Compound  Case  Functional  Remark  Result
a Si vacancy with added 3 H near the interface of nitrided SiO2 on 4H-SiC(11-20)  2.2 Å into the 4H-SiC from interface 1  r²SCAN  one site in one model; one charge is only metastable; the same calculation in HSE06 missed its lab check  transition level above valence band of 4H-SiC (+1/0) -0.05 eV
interstitial O atom close to the interface between Al<sub>2</sub>O<sub>3</sub> and 4H-SiC(0001)  0.4 Å into the amorphous Al2O3 from interface 2, the C face, (000-1), of 4H-SiC against Al2O3, bonded to 3 Si at charge +2, bonded to 2 Al + 1 C at charge -2  TASK  one site in one model; includes a wider rearrangement of the stack; the defect moves or rebonds away from this site; its depth differs with its charge; the same calculation in HSE06 missed its lab check  transition level above valence band of 4H-SiC (+2/-2) 0.73 eV